With DD-r²SCANH with spin-orbit coupling, we obtain for CsH2O4P (#43) a bandgap difference (lowest direct − fundamental, DD-r2SCANH) of 0.00 eV.
With DD-r²SCANH with spin-orbit coupling, we obtain for Ac2O3 (#164) a bandgap difference (lowest direct − fundamental, DD-r2SCANH) of 0.32 eV.
With DD-r²SCANH with spin-orbit coupling, we obtain for AlSeCl (P21/m) a bandgap difference (lowest direct − fundamental, DD-r2SCANH) of 0.00 eV.
Calculations on Rb2S3 (Cmc21) with DD-r²SCANH with spin-orbit coupling yield a bandgap difference (lowest direct − fundamental, DD-r2SCANH) of 0.06 eV.
Calculations on BaLa2Te4 (#10) with DD-r²SCANH with spin-orbit coupling yield a bandgap difference (lowest direct − fundamental, DD-r2SCANH) of 0.00 eV.
With DD-r²SCANH with spin-orbit coupling, we obtain for CsO3Ta (#160) a bandgap difference (lowest direct − fundamental, DD-r2SCANH) of 0.19 eV.
With DD-r²SCANH, we obtain for FH2Li3 (#164) a bandgap difference (lowest direct − fundamental, DD-r2SCANH) of 0.01 eV.
With DD-r²SCANH with spin-orbit coupling, we obtain for GeLi2O3 (#36) a bandgap difference (lowest direct − fundamental, DD-r2SCANH) of 0.03 eV.
Calculations on GaH2N (#164) with DD-r²SCANH with spin-orbit coupling yield a bandgap difference (lowest direct − fundamental, DD-r2SCANH) of 0.00 eV.
With DD-r²SCANH with spin-orbit coupling, we obtain for Cd2SiS4 (I-42m) a bandgap difference (lowest direct − fundamental, DD-r2SCANH) of 0.40 eV.
Calculations on BrCdHO (#160) with DD-r²SCANH with spin-orbit coupling yield a bandgap difference (lowest direct − fundamental, DD-r2SCANH) of 0.00 eV.
Calculations on ClK2NbO3 (#39) with DD-r²SCANH with spin-orbit coupling yield a bandgap difference (lowest direct − fundamental, DD-r2SCANH) of 0.47 eV.